the decomposition of adsorbed SiHOCH(CH2N(CH3)2)(CH3) to adsorbed 1-dimethylamino-2-propoxide and adsorbed SiH on Cu(111) (dmap: 1-dimethylamino-2-propoxide) was studied in harmonic transition-state theory on r2SCAN+rVV10//rev-vdW-DF2 (remark: the same calculation in rev-vdW-DF2 missed its lab check on barriers), where its log10 of the rate constant of the forward reaction in s⁻¹ at 200 °C equals 1.5, its log10 of the rate constant of the forward reaction in s⁻¹ at 300 °C equals 3.4, its log10 of the rate constant of the forward reaction in s⁻¹ at 400 °C equals 4.8 and its log10 of the reverse rate constant in s⁻¹ at 300 °C, per site at unit coverages equals 7.6.